{"compound": "chalcopyrite zinc tin arsenide", "method": "strained cells' stresses (r2SCAN+rVV10)", "longitudinal elastic constant cl (input to AMSET) [GPa]": 112}
{"compound": "MgFeGeO4", "space_group": "Pnma, #62", "method": "r2SCAN+U", "site magnetic moment (max.) [μ_B]": 3.46, "saturation magnetisation μ_0M_s [T]": 0.00, "energy change from FM to the most stable non-FM ordering [meV per magnetic atom]": -14}
{"compound": "Cu2ZnSiTe2Se2", "space_group": "C2, #5", "method": "r2SCAN meta-GGA", "r2SCAN-BTE phonon thermal conductivity at room temperature, maximised over all directions [W/m-K]": 6.09}
{"compound": "Ti8Al4CN3", "space_group": "P-3m1, #164", "system": "(01-11) slab", "method": "r2SCAN meta-GGA", "specific surface energy [J m-2]": 2.04}
{"compound": "Sc3Se2S2", "space_group": "C2/m, #12", "method": "r2SCAN+rVV10, harmonic", "lowest optical phonon frequency ω_opt(Γ) in r2SCAN (< 0 if imaginary) [cm⁻¹]": 120, "maximum Γ-point phonon frequency ω_max (r²SCAN, no non-analytic term correction) [cm⁻¹]": 340, "softest cell-doubling zone-boundary phonon in r2SCAN (imaginary frequencies given as negative) [cm⁻¹]": 53, "softest unstable phonon frequency calculated with the r2SCAN functional (negative, or 0 if there is none) [cm⁻¹]": 0, "highest phonon frequency calculated with r2SCAN [cm⁻¹]": 343, "average phonon frequency ⟨ω⟩ calculated with r2SCAN [cm⁻¹]": 202}
{"compound": "Os3Ge7", "space_group": "Im-3m", "method": "r2SCAN meta-GGA", "rigidity modulus [GPa]": 29, "tensile modulus [GPa]": 82}
{"compound": "Ba2Ru7O18", "space_group": "P-1, #2", "method": "r2SCAN meta-GGA", "site magnetic moment (max.) [μ_B]": 1.20, "saturation magnetisation μ_0M_s [T]": 0.00}
{"compound": "Ga4GeSb2Te", "space_group": "I-4, #82", "system": "temperature: 900, bands: hse06, carriers: electrons, doping: 19", "method": "perturbation theory (r2SCAN)", "high-frequency dielectric constant used as input to AMSET": 14.5}
{"compound": "Gd2Hf2O7 (gadolinium hafnate)", "space_group": "Fd-3m, #227", "method": "r2SCAN meta-GGA", "ΔEf [eV atom⁻¹]": -3.80}
{"compound": "NiCu3", "space_group": "Pm-3m", "system": "(211) surface, no spin", "method": "r2SCAN meta-GGA", "specific surface energy [J m-2]": 2.02}
{"compound": "Nd2Mo4O15", "space_group": "P-1, #2", "method": "HSE06 hybrid DFT", "remark": "4f levels left out", "calculated minimum direct band gap [eV]": 4.82, "calculated Eg (with SOC) [eV]": 4.78}
{"compound": "Ti3O3N2", "space_group": "Cmcm, #63", "method": "r2SCAN meta-GGA", "net magnetization [μB per atom]": 0.00}